Calculated properties

## CuInIrZr in F4̄3m
r2SCAN results
elastic modulus c11: 197 GPa
elastic modulus c12: 152 GPa
elastic modulus c44: 72.4 GPa

## F₇K₂Pa in C2/c
r2SCAN shifted to the HSE06 gap with spin–orbit coupling results
589 nm refractive index for polarization 6° off the c-axis: 1.53
refractive index along the b axis at 589 nm: 1.56
refractive index at 589 nm nearly normal to the bc plane: 1.57